Simulation summary

amorphous 3:1:2 indium-gallium-zinc oxide, hydroxyl's H at interstitial H (charge +1) / HSE06 on r2SCAN geometries (remark: such values missed their lab check, which had only other elements; a learned potential made the glass; some sites aren't minima in HSE06; some sites include a lasting rearrangement of the glass) / mean absolute value of C_Q(H-2) over the 6 sites where its O neighbour is bonded to 3 In 0.251 MHz